crystal & symmetry & case & functional & remark & result & lab value \\
\hline
Na$_{2}$PtTe$_{2}$ & Cmc2$_{1}$ & - & PET-OMat-S (machine-learned potential) & without LO-TO splitting & top optical phonon 178 cm⁻¹ & - \\
Fe$_{6}$Ni$_{5}$Pd & Cmmm & neutral $\mathrm{O_{i}}$ defect, 36 atoms/cell & GAM & doubtful & net spin moment of the cell 63.21 μB & - \\
Rh$_{2}$Sr & P6$_{3}$/mmc & - & HSE06 & - & theoretical band gap 0.00 eV & Rh2Sr (C15, Fd-3m): band gap 0 eV (a metal, no gap) \\
Y2ZnIn & Fm-3m & neutral H interstitial, 32-atom cell & PBEsol & - & density of states within about 0.4 eV of the Fermi level 0.647 states/eV per atom & - \\